Cs2MgBr2Cl2 in I4/mmm by DFT (r2SCAN) → volume per atom 33.8 Å³/atom
HfZr6Se8 in Fm-3m by DFT (r2SCAN) → density 7.04 g/cm3, cohesive energy E_c 5.35 eV atom⁻¹, density of states at the Fermi energy 0.782 per eV per atom
Co2Zn2B in C2/m by DFT (LDA) → formation energy per atom -0.21 eV atom⁻¹
Ti6InGa2 (10-1) surface in C2/m by DFT (r2SCAN) → surface energy γ 1.72 J m⁻²